Computed values

1. a Si dangling bond (backed by two Si and one O) near the interface of HfSiO4 on Si(001), 0.7 Å into the Si from interface 1, the upper (001) face of Si against HfSiO4, total charge 0, reaction: Si• + HF → Si-F + H: r2SCAN+rVV10 + transition-state theory with a kT/h prefactor (remark: one path at one site in one model; the released atom ends up bonded, not free; not checked against measurements) base-10 logarithm of the zero-point-corrected forward rate in s⁻¹ at 125 °C 2.2, base-10 logarithm of the zero-point-corrected forward rate in s⁻¹ at 400 °C 6.8, base-10 logarithm of the reverse rate constant (s⁻¹) including zero-point energy at 125 °C -9.6, base-10 logarithm of the reverse rate constant (s⁻¹) including zero-point energy at 400 °C -0.2
2. interface-adjacent O vacancy for o-HfO₂(100) on a-SiO₂, 1.9 Å into the amorphous SiO2 from interface 1, total charge 0, reaction: Si-Si + H2O → Si-OH + H-Si: HISS + transition-state theory with a kT/h prefactor (remark: one path at one site in one model; the bonds that change differ from those named; not checked against measurements) base-10 logarithm of the zero-point-corrected forward rate in s⁻¹ at 125 °C -15.3, base-10 logarithm of the zero-point-corrected forward rate in s⁻¹ at 400 °C -3.5, base-10 logarithm of the reverse rate constant (s⁻¹) including zero-point energy at 125 °C -11.1, base-10 logarithm of the reverse rate constant (s⁻¹) including zero-point energy at 400 °C -1.0
3. Ga dangling bond back-bonded to three N atoms near the SiO₂/GaN(11̄00) interface, 0.7 Å into the GaN from interface 2, total charge 0, reaction: Ga• + HF → Ga-F + H: RPBE + transition-state theory with a kT/h prefactor (remark: one path at one site in one model; an end point may not be fully relaxed; more than one step, with one saddle converged; not checked against measurements) base-10 logarithm of the zero-point-corrected forward rate in s⁻¹ at 125 °C -4.0, base-10 logarithm of the zero-point-corrected forward rate in s⁻¹ at 400 °C 3.1, base-10 logarithm of the reverse rate constant (s⁻¹) including zero-point energy at 125 °C 8.2, base-10 logarithm of the reverse rate constant (s⁻¹) including zero-point energy at 400 °C 10.3
4. a Si dangling bond (backed by three O) near the interface of SiO2 on Si0.75Ge0.25(110) strained to Si, 4.3 Å into the amorphous SiO2 from interface 2, total charge 0, reaction: Si• + HCl → Si-Cl + H: HSE06 + transition-state theory with a kT/h prefactor (remark: one path at one site in one model; an end point may not be fully relaxed; a higher saddle may be missing; not checked against measurements) base-10 logarithm of the zero-point-corrected forward rate in s⁻¹ at 125 °C 3.6, base-10 logarithm of the zero-point-corrected forward rate in s⁻¹ at 400 °C 7.6, base-10 logarithm of the reverse rate constant (s⁻¹) including zero-point energy at 125 °C -9.5, base-10 logarithm of the reverse rate constant (s⁻¹) including zero-point energy at 400 °C -0.1
5. regular Si–Si bond near the Si(001)/Si₄O₅N₂ interface, 1.0 Å into the Si from interface 1, total charge 0, reaction: Si-Si + H2S → Si-SH + H-Si: r2SCAN + transition-state theory with a kT/h prefactor (remark: one path at one site in one model; not checked against measurements) base-10 logarithm of the zero-point-corrected forward rate in s⁻¹ at 125 °C -6.5, base-10 logarithm of the zero-point-corrected forward rate in s⁻¹ at 400 °C 1.6, base-10 logarithm of the reverse rate constant (s⁻¹) including zero-point energy at 125 °C 1.4, base-10 logarithm of the reverse rate constant (s⁻¹) including zero-point energy at 400 °C 6.3
6. a Ge dangling bond (backed by two Ge and one Si) near the interface of SiO2 on relaxed Si0.25Ge0.75(001), 0.5 Å into the Si0.25Ge0.75 from interface 2, total charge 0, reaction: Ge• + NH3 → Ge-NH2 + H: r2SCAN + transition-state theory with a kT/h prefactor (remark: one path at one site in one model; the bonds that change differ from those named; the released atom ends up bonded, not free; the reactants have a lower arrangement; not checked against measurements) base-10 logarithm of the zero-point-corrected forward rate in s⁻¹ at 125 °C 3.3, base-10 logarithm of the zero-point-corrected forward rate in s⁻¹ at 400 °C 7.4
7. C dangling bond with threefold Si back-bonding near the nitrided SiO₂/4H-SiC interfaces on the polar c-plane faces, 0.9 Å into the 4H-SiC from interface 2, the C face, (000-1), of 4H-SiC against nitrided SiO2, total charge 0, reaction: C-H + H′2 → C-H′ + HH′: r2SCAN+rVV10 + transition-state theory with a kT/h prefactor (remark: one path at one site in one model; the same calculation in HSE06 missed its lab check) base-10 logarithm of the zero-point-corrected forward rate in s⁻¹ at 125 °C -16.1, base-10 logarithm of the zero-point-corrected forward rate in s⁻¹ at 400 °C -4.0, base-10 logarithm of the reverse rate constant (s⁻¹) including zero-point energy at 125 °C -16.3, base-10 logarithm of the reverse rate constant (s⁻¹) including zero-point energy at 400 °C -4.1
8. O-vacancy defect near the interface between SiO₂ and Si(110), 5.0 Å into the amorphous SiO2 from interface 1, total charge 0, reaction: Si-Si + a free H atom → Si• + H-Si, or a bridge of H: HSE06 + transition-state theory with a kT/h prefactor (remark: one path at one site in one model; not checked against measurements) base-10 logarithm of the zero-point-corrected forward rate in s⁻¹ at 125 °C -2.8, base-10 logarithm of the zero-point-corrected forward rate in s⁻¹ at 400 °C 3.8, base-10 logarithm of the reverse rate constant (s⁻¹) including zero-point energy at 125 °C -19.0, base-10 logarithm of the reverse rate constant (s⁻¹) including zero-point energy at 400 °C -5.7
9. Ge dangling bond with three Ge back-bonds in the near-interface region of Ge(110) covered by GeO₂, 0.8 Å into the Ge from interface 2, total charge 0, reaction: Ge• + H2 → Ge-H + H: LC-ωPBE + transition-state theory with a kT/h prefactor (remark: one path at one site in one model; the released atom ends up bonded, not free; not checked against measurements) base-10 logarithm of the zero-point-corrected forward rate in s⁻¹ at 125 °C 0.1, base-10 logarithm of the zero-point-corrected forward rate in s⁻¹ at 400 °C 5.6, base-10 logarithm of the reverse rate constant (s⁻¹) including zero-point energy at 125 °C 3.1, base-10 logarithm of the reverse rate constant (s⁻¹) including zero-point energy at 400 °C 7.3
10. a regular O atom near the interface of amorphous SiO2 on rutile SnO2(101), 1.9 Å into the amorphous SiO2 from interface 1, total charge +1, reaction: O-H → H on another O, sought towards the channel's middle: HISS + transition-state theory with a kT/h prefactor (remark: one path at one site in one model; a route with other bond changes is lower; not checked against measurements) base-10 logarithm of the zero-point-corrected forward rate in s⁻¹ at 125 °C -0.4, base-10 logarithm of the zero-point-corrected forward rate in s⁻¹ at 400 °C 5.3, base-10 logarithm of the reverse rate constant (s⁻¹) including zero-point energy at 125 °C 10.0, base-10 logarithm of the reverse rate constant (s⁻¹) including zero-point energy at 400 °C 11.4
11. intact Si-N bond near the Si₃N₄/Si interface on the (001) face, 1.8 Å into the amorphous Si3N4 from interface 1, total charge 0, reaction: among the atoms of Si-N + H2, a step that breaks H-H and forms Si-H, Si-H and N-H: RPBE + transition-state theory with a kT/h prefactor (remark: one path at one site in one model; a more direct path may be much lower; not checked against measurements) base-10 logarithm of the zero-point-corrected forward rate in s⁻¹ at 125 °C -5.9, base-10 logarithm of the zero-point-corrected forward rate in s⁻¹ at 400 °C 2.0, base-10 logarithm of the reverse rate constant (s⁻¹) including zero-point energy at 125 °C 9.3, base-10 logarithm of the reverse rate constant (s⁻¹) including zero-point energy at 400 °C 11.0
12. regular Si-Si bond adjacent to the SiO₂-on-relaxed-Si₀.₅Ge₀.₅(001) interface, 0.7 Å into the Si0.5Ge0.5 from interface 2, total charge 0, reaction: Si-Si + H2O → Si-OH + H-Si: HSE06 + transition-state theory with a kT/h prefactor (remark: one path at one site in one model; not checked against measurements) base-10 logarithm of the zero-point-corrected forward rate in s⁻¹ at 125 °C -8.4, base-10 logarithm of the zero-point-corrected forward rate in s⁻¹ at 400 °C 0.5, base-10 logarithm of the reverse rate constant (s⁻¹) including zero-point energy at 125 °C -6.0, base-10 logarithm of the reverse rate constant (s⁻¹) including zero-point energy at 400 °C 1.9
13. near-interface Si dangling bond with two Si and one Ge back-bonds in the HfO₂/SiO₂/Si-strained Si₀.₇₅Ge₀.₂₅(001) stack, 0.4 Å into the Si0.75Ge0.25 from interface 1, the upper (001) face of Si0.75Ge0.25 against SiO2, total charge 0, reaction: Si-H + HF → Si-F + H2: HSE06 + transition-state theory with a kT/h prefactor (remark: one path at one site in one model; the molecule starts bonded to another atom; not checked against measurements) base-10 logarithm of the zero-point-corrected forward rate in s⁻¹ at 125 °C -15.2, base-10 logarithm of the zero-point-corrected forward rate in s⁻¹ at 400 °C -3.5
14. oxygen vacancy (V_O) close to the interface of arsenic-terminated GaAs(001) with Al₂O₃, 2.2 Å into the amorphous Al2O3 from interface 1, the upper As-terminated (001) face of GaAs against Al2O3, total charge +1, reaction: H in the O vacancy → the vacancy + H on a nearby anion: HISS + transition-state theory with a kT/h prefactor (remark: one path at one site in one model; an end point may not be fully relaxed; more than one step, with one saddle converged; not checked against measurements) base-10 logarithm of the zero-point-corrected forward rate in s⁻¹ at 125 °C -14.7, base-10 logarithm of the zero-point-corrected forward rate in s⁻¹ at 400 °C -3.2, base-10 logarithm of the reverse rate constant (s⁻¹) including zero-point energy at 125 °C 8.9, base-10 logarithm of the reverse rate constant (s⁻¹) including zero-point energy at 400 °C 10.8
15. a regular Ge-O bond near the interface of Al2O3 on Ge(001), 0.1 Å into the amorphous Al2O3 from interface 1, the upper (001) face of Ge against Al2O3, total charge 0, reaction: Ge-O + H2 → Ge-H + H-O: RPBE + transition-state theory with a kT/h prefactor (remark: one path at one site in one model; not checked against measurements) base-10 logarithm of the zero-point-corrected forward rate in s⁻¹ at 125 °C -0.1, base-10 logarithm of the zero-point-corrected forward rate in s⁻¹ at 400 °C 5.5, base-10 logarithm of the reverse rate constant (s⁻¹) including zero-point energy at 125 °C 8.4, base-10 logarithm of the reverse rate constant (s⁻¹) including zero-point energy at 400 °C 10.5
16. interface-adjacent O vacancy for o-Hf₀.₅Zr₀.₅O₂(100) on a-Al₂O₃, 5.1 Å into the amorphous Al2O3 from interface 1, total charge +1, reaction: H in the O vacancy → the vacancy + H on a nearby anion: r2SCAN + transition-state theory with a kT/h prefactor (remark: one path at one site in one model; an end point may not be fully relaxed; not checked against measurements) base-10 logarithm of the zero-point-corrected forward rate in s⁻¹ at 125 °C -25.1, base-10 logarithm of the zero-point-corrected forward rate in s⁻¹ at 400 °C -9.4, base-10 logarithm of the reverse rate constant (s⁻¹) including zero-point energy at 125 °C 11.0, base-10 logarithm of the reverse rate constant (s⁻¹) including zero-point energy at 400 °C 12.0
17. an O vacancy near the interface of amorphous Al2O3 on SnO(001), 6.0 Å into the amorphous Al2O3 from interface 1, total charge 0, reaction: the O vacancy + H2 → 2 H on its cations: RPBE + transition-state theory with a kT/h prefactor (remark: one path at one site in one model; not checked against measurements) base-10 logarithm of the zero-point-corrected forward rate in s⁻¹ at 125 °C 5.8, base-10 logarithm of the zero-point-corrected forward rate in s⁻¹ at 400 °C 8.9, base-10 logarithm of the reverse rate constant (s⁻¹) including zero-point energy at 125 °C -9.4, base-10 logarithm of the reverse rate constant (s⁻¹) including zero-point energy at 400 °C -0.1